When interstitial H in Rb2PdF6 [Fm-3m] (in the growth that favours it most) is calculated with r²SCAN with HSE06 band edges, the E_form at the VBM (q = +1) is -1.51 eV, the E_form at the VBM (q = 0) is 0.86 eV and the E_form at the VBM (q = -1) is 4.57 eV. We ran r²SCAN+rVV10 on InGa₇Sb₈ (110) [F4̄3m] (outermost layer InGa₃Sb₄, subsurface Ga₄Sb₄, from the bulk band edges) and found that its electron affinity χ is 4.36 eV. When a native indium interstitial in Y₃InO₆ [R3̄] (in the growth that favours it most) is calculated with r²SCAN with HSE06 band edges, the E_form at the VBM (q = -3) is 17.72 eV. We ran r²SCAN on the (10-10) surface of CaGaGe [P63/mmc] (ending in half a plane of Ca over GaGe) and found that its isotropic surface stress f (tensile positive) is 1.4 N/m.